First-principles data

| compound | space group | case | theory | specific surface energy [J/m^2] |
|---|---|---|---|---|
| YPtAl | Pnma | (001) surface plane, Y termination above Pt | r2SCAN meta-GGA | 1.59 |
| La3AgGeS7 | P63 | (10-10) surface plane, half a layer of Ag termination above S | r2SCAN meta-GGA | 0.69 |
| Li2Tm3Ge3 | Cmcm | (001) surface plane, Ge termination above Li | r2SCAN meta-GGA | 1.35 |
| cubic Zn2Ti3O8 | - | (100) surface plane, Zn termination above TiO4 | r2SCAN meta-GGA | 1.03 |
| Li3AuS2 | Ibam | (010) surface plane, Li termination above S | r2SCAN meta-GGA | 0.59 |
| Pb6CdTeO10 | C2221 | (110) surface plane, Pb termination above half a layer of Pb2O2 and O | r2SCAN meta-GGA | 0.35 |
| CaB3O5(OH) | Pna21 | (100) surface plane, O termination above H | r2SCAN meta-GGA | 0.91 |
| BaCu3O4 | Cmmm | (001) surface, ending in half a plane of Ba over Cu3O4 | r2SCAN meta-GGA | 0.59 |
| strontium yttrium oxide (SrY2O4) | Pnma | (001) surface plane, O termination above O and Sr | r2SCAN meta-GGA | 1.04 |
| hexagonal cadmium telluride | - | (11-20) surface plane, CdTe termination above CdTe | r²SCAN+rVV10 | 0.34 |
| wolframite-type magnesium molybdate | P2/c | (110) surface plane, 2 O termination above MgMo | r2SCAN meta-GGA | 0.72 |
| Ca3SnS4 | P4/mmm | (001) surface plane, half a layer of SnS termination above CaS | r2SCAN meta-GGA | 0.37 |
| AgBiCu2F8 | I422 | (112) surface, ending in F over F, F, F and AgBiCu2 | r2SCAN meta-GGA | 0.48 |
| PuWC2 | Pnma | (100) surface plane, C termination above C and PuW | r2SCAN meta-GGA | 2.62 |
| ZrIn2 | I41/amd | (001) surface plane, In termination above Zr | r2SCAN meta-GGA | 1.10 |
| zinc orthovanadate (Zn3V2O8) | Cmce | (010) surface plane, half a layer of ZnO2 termination above VO2 | r2SCAN meta-GGA | 0.78 |
| NdRh2Si2 | I4/mmm | (103) surface plane, Rh termination above Si | r2SCAN meta-GGA | 1.59 |
| Co5Ge3 | Cmmm | (221) surface plane, CoGe termination above Co3Ge | r2SCAN meta-GGA | 1.36 |
| cubic dititanium carbide | - | (100) surface plane, Ti2C termination above Ti2C | r2SCAN meta-GGA | 2.06 |
| RhRuS4 | P21/c | (010) surface, ending in 2 S over RhRu | r2SCAN meta-GGA | 0.72 |
| strontium dialuminate (SrAl4O7) | Pmn21 | (210) surface plane, O termination above Al | r2SCAN meta-GGA | 1.05 |
| Sr2GaTaO6 | I4/m | (101) surface, ending in half a plane of Ga over O | r2SCAN meta-GGA | 1.57 |
| K2RuCl6 | C2/m | (001) surface, ending in KCl2 over Cl | r²SCAN+rVV10 | 0.18 |
| ScPtGe | Pnma | (100) surface plane, half a layer of Sc termination above PtGe | r2SCAN meta-GGA | 1.51 |
| Ta3AlC | Cmcm | (010) surface plane, Al termination above 2 Ta | r2SCAN meta-GGA | 2.61 |
| BaAg2SiS4 | I222 | (001) surface plane, Ag termination above 2 S | r2SCAN meta-GGA | 0.37 |
| YCuOTe | P4/nmm | (102) surface plane, CuO termination above Te | r2SCAN meta-GGA | 0.53 |
| CoPtF6 | R-3 | (01-12) surface plane, F termination above 2 F | r²SCAN+U | 0.47 |
| Zr2O(AsO4)2 | C2/m | (100) surface plane, ZrO3 termination above O | r2SCAN meta-GGA | 0.53 |
| RbY(SeO3)Cl2 | P-1 | (011) surface plane, Cl termination above O | r2SCAN meta-GGA | 0.26 |
| YCuOSe | P4/nmm | (001) surface plane, half a layer of Cu termination above Se | r2SCAN meta-GGA | 0.73 |
| La5Si2P2 | Cmce | (001) surface, ending in 2 La over Si | r²SCAN+rVV10 | 0.98 |